Calculated properties

Calculations on a 2D form of ordered FeS0.5Se0.5 in P4mm, #99 (1 monolayer) with LDA (remark: doubtful: it includes the strain energy of another functional's geometry) yield a formation energy from the elements of -0.40 eV/atom.
Experiment gives SiC (phase not stated) a formation enthalpy of -65.3 kJ/mol (298 K, marked uncertain). Calculations on silicon carbide in P6_3/mmc, #194 with PBE (remark: doubtful: it includes the strain energy of another functional's geometry) yield a formation energy from the elements of 0.51 eV/atom.
Calculations on MoSiO4 in Cmmm, #65 with PBEsol yield a formation energy from the elements of -2.35 eV/atom.
With PBE, we obtain for chalcopyrite silver aluminum telluride a formation energy from the elements of -0.36 eV/atom.
With SCAN, we obtain for TiVO4 in Pnc2 (remark: doubtful: it includes the strain energy of another functional's geometry) a formation energy from the elements of -3.03 eV/atom.
With PET-OMat-S (machine-learned potential), we obtain for Pt4Se4TeS3 in P3m1, #156 (remark: doubtful: it includes the strain energy of another functional's geometry) a formation energy from the elements of -0.34 eV/atom.
Calculations on Zr4Ni7Ge6 in Im-3m, #229 with PBEsol (remark: doubtful: it includes the strain energy of another functional's geometry) yield a formation energy from the elements of -0.69 eV/atom.
Calculations on Ga2AlInO6 in Cm, #8 with AM05 yield a formation energy from the elements of -2.01 eV/atom.